Computed values

Within DFT-HSE06, a (110) film of AlP (about 10 Å thick) is found to have a theoretical minimum direct band gap of 2.006 eV.
Within DFT-PBEsol, a (010)-oriented surface of dicobalt germanide (Co$_2$Ge) (space group Pnma) (5.7 Å thick layer) is found to have an electronic density of states near the Fermi level (within about 0.2 eV) of 1.244 states/eV per atom, a spin polarisation of the electronic states near the Fermi level of -53.98 % and a largest single-site spin moment (m$_{max}$) of 1.300 μ_B.
ordered In$_{0.5}$Al$_{0.5}$As$_{0.75}$Sb$_{0.25}$ (space group Amm2) was studied in MACE-MPA-0 (machine-learned potential), where its polycrystalline shear modulus in the Voigt-Reuss-Hill approximation equals 24.43 GPa, its modulus of elasticity (Hill average) equals 64.10 GPa, its highest zone-center phonon frequency of the computed cell equals 318.0 cm-1, its Voigt-Reuss-Hill Poisson ratio ν$_{VRH}$ equals 0.312, its empirically predicted hardness H$_V$ equals 3.689 GPa and its v$_L$ (polycrystal) equals 4.358 km s⁻¹.
Within DFT (LDA), ordered ZrSn$_{0.5}$Ge$_{0.5}$O$_4$ (space group Immm) is found to have a m$_h$* (harmonic average over directions) of 1.637 m₀ and a highest zone-center phonon frequency of the computed cell of 785.7 cm-1.
The (010) surface of WMo2 (space group Fmmm) (4.4 Å film) was studied in SevenNet-l3i5 (machine-learned potential), where its surface energy equals 2.6 J m⁻².
An ultrathin sheet of Mo$_3$TaSe$_8$ (space group Cm) (1L) was studied in DFT (LDA), where its theoretical band gap E$_g$ equals 0.0 eV.
Pb substituting for In in InBN2 (space group P-4m2) (1 in 8) was studied in DFT-PBE, where its unit-cell parameter a equals 2.954 Å, its c lattice constant equals 4.745 Å, its average distance from the impurity site to the 4 nearest atoms equals 2.259 Å and its atomic volume change ΔΩ/Ω$_0$ equals 1.620 %.
ordered BaZr$_{0.5}$Ti$_{0.5}$O$_3$ (space group P4mm) was studied in MACE-MPA-0 (machine-learned potential), where its average volume per atom equals 14 Å³/atom.
Within HSE06@PBE, C at the N position ($\mathrm{C_{N}}$) (site 1 of 3) in BaSi$_6$N$_8$ (space group Imm2) (x_C = 12.5%) is found to have a theoretical width of the largest electronic gap close to E$_F$ of 2.477 eV, a theoretical E$_{gap}$ (HOMO-LUMO) of 0.980 eV, a net spin magnetization integrated over the cell of 1 μ_B and a largest single-site spin moment (m$_{max}$) of 0.184 μ_B.
Within PET-OMat-S (machine-learned potential), Sn$_4$Cu$_3$Au (space group C2/m) is found to have an average volume per atom of 21 Å³/atom.
A (001) slab of nickel monosilicide (NiSi) (approx. thickness 8 Å, Ge instead of the outermost Si) was studied in DFT-PBE, where its work function equals 4.5 eV.
Neutral interstitial B ($\mathrm{B_{i}}$) in CoSO (space group P3m1) (supercell of 27 atoms) was studied in DFT-PBEsol, where its electronic density of states near the Fermi level (within about 0.4 eV) equals 0.626 states/eV per atom.
ordered Mg$_{0.5}$Zn$_{0.5}$S$_{0.75}$Te$_{0.25}$ (space group Amm2) was studied in DFT-PBE, where its m$_h$* (harmonic average over directions) equals 0.421 m₀, its polycrystalline shear modulus in the Voigt-Reuss-Hill approximation equals 22.00 GPa, its modulus of elasticity (Hill average) equals 57.98 GPa, its highest zone-center phonon frequency of the computed cell equals 371.4 cm-1, its energy relative to the composition-weighted average of Zn$_4$S$_3$Te and Mg$_4$S$_3$Te in their Amm2 forms equals 9.089 meV per atom and its Voigt-Reuss-Hill Poisson ratio ν$_{VRH}$ equals 0.318.
CoFe$_2$(110) (space group Cmme) (4.6 Å thick layer) was studied in MEAM (force field) (remark: doubtful), where its surface energy equals 2.2 J m⁻².
The (11-20) surface of InAlNSb (space group R3m) (3.9 Å film) was studied in PET-MAD-S 1.6 (machine-learned potential), where its surface energy equals 0.3 J m⁻².
Within PBE+D3(BJ), Zr$_2$HfS$_6$ (space group C2/m) is found to have an average volume per atom of 22 Å³/atom.